Calculated properties

In$_{2}$AlGaP$_{2}$Sb$_{2}$ (space group Cm) by HSE06 (remark: doubtful: it includes the strain energy of another functional's geometry) → excess enthalpy over a mechanical mixture of Cm InAlPSb and Cm InGaPSb -6.196 meV/atom